Calculated properties

According to DD-r²SCANH, LaKF4 in P4/mmm has a calculated band-gap energy of 12.01 eV.

According to TASK, Ti2GeSiO8 in I-4 has a calculated band-gap energy of 3.24 eV.

According to DFT-HSE06, CaAgZnSi2 in I-4m2 has a calculated band-gap energy of 0.00 eV.

At the PBEsol+D3(BJ) level, BaCdAsF in P4/nmm (with the lattice vectors of BaCdSbF) shows a calculated band-gap energy of 0.78 eV.

According to TASK, Ga2Al4P3Sb3 in P-4m2 (44% unlike-species pairs, P-4m2 ordering) has a calculated band-gap energy of 1.33 eV.

According to LDA (VWN), RuNi2Al3 in P-3m1 has a calculated band-gap energy of 0.00 eV.

According to DFT-HSE06, CdAl2O4 in P-42m (with the lattice vectors of CdGa2O4) has a calculated band-gap energy of 3.64 eV.

According to HSE06+D3(BJ), C2H2N4O12 in P21/c (+2.4% equibiaxial strain in (010)) has a calculated band-gap energy of 6.01 eV.

According to DFT-r2SCAN, an atomically thin sheet of In2Si2P3Br3 has a calculated band-gap energy of 2.00 eV.

At the PBEsol+D3(BJ) level, Cd2AlIn3O8 in R-3m shows a calculated band-gap energy of 1.19 eV.

According to WC, MgGeP2 in I-42d (+1% biaxial strain in the (001) plane) has a calculated band-gap energy of 1.24 eV. As measured, unstrained MgGeP2 (sphalerite, F-43m) has a band gap of 2.0 eV.

According to DFT (LDA), Cu2CdSiS2Se2 in C2 (shear strain of +2.25% between the [100] and [010] directions) has a calculated band-gap energy of 0.55 eV.